[As(HPO4)(OH)2]⁻ dissolved in water (trigonal pyramidal, singlet, ligand bound by 1 phosphoryl O, protonated at phosphoryl O; ligand, in any protonation state: phosphate) was studied in B3LYP-D4/C-PCM with no outer waters, where its O-H bond length of the most positive H equals 0.973 Å, its zero-point energy equals 145.2 kJ/mol and its coordination number of As equals 3.